{"formula": "bare TiN(100) + 5.6 H/nm²", "case": "recoil ejection of NH2 from the surface, NH₂ recoiling as a unit along the outward normal, bound to the surface by 2 N–Ti bonds, its N initially 0.71 Å below the uppermost atom, 0.71 nm² supercell at 0 K", "xc": "r²SCAN molecular dynamics", "remark": "not checked against measurements", "estimated outward kinetic energy of the ejected NH₂ after a recoil of 4.055 eV [eV]": 0.13, "estimated outward kinetic energy of the ejected NH₂ after a recoil of 5.963 eV [eV]": 2.01}